Simulation summary

- gold monoselenide (010) (space group C2/m), slab thickness = 5.6 Å: PBE electron work function 4.72 eV
- TiGeSi (100) (space group C2/c), slab thickness = 4.2 Å: r2SCAN electron work function 4.69 eV
- In6Al (001) (space group C2/m), slab thickness = 9.4 Å: r2SCAN+D3(BJ)-ATM electron work function 4.05 eV
- B2 ScAg (110) (space group Pm-3m), slab thickness = 9.7 Å: PBE electron work function 3.60 eV
- MnZnTe2 (space group P-3m1), (10-10) surface, 14.2 Å film: LDA electron work function 5.04 eV
- BiSbSTe2 (space group R3m), sheet, 3 ML: PBE+D3(BJ) (remark: doubtful) electron work function 5.82 eV
- platinum dibismuthide (10-10) (space group P31m), slab thickness = 5.8 Å: r2SCAN+SOC electron work function 4.20 eV
- PdNi (10-10) (space group R-3m), slab thickness = 6.1 Å: LDA electron work function 5.14 eV